Simulation summary

We ran r²SCAN+rVV10 on Sn replacing In in tetragonal InBa3Se4Cl in I4/mcm (sublattice concentration 1/4) and found that its total spin magnetic moment of the cell is 1 μ_B and its largest local spin magnetic moment μ_spin is 0.190 μ_B.
When tetragonal Mo2Ti in I4/mmm is calculated with r2SCAN, the near-Fermi-level density of states (DOS, window half-width ≈ 0.2 eV) is 0.778 states/eV per atom and the ⟨vF⟩ is 4.892 10⁵ m/s.
We ran PBEsol on a neutral Ni vacancy (site 2 of 2) in CoNi2CuAl4 in P4mm (32-atom cell) and found that its near-Fermi-level density of states (DOS, window half-width ≈ 0.4 eV) is 0.378 states/eV per atom, its spin polarization around the Fermi energy is 4.63 %, its total spin magnetic moment of the cell is 1.741 μ_B and its largest local spin magnetic moment μ_spin is 0.466 μ_B.
We ran DD-RSH-CAM on neutral interstitial Cd in monoclinic Zn3CdMg2S6 in Cm (periodic cell with 24 atoms) and found that its calculated gap between the highest occupied and lowest unoccupied levels is 1.916 eV.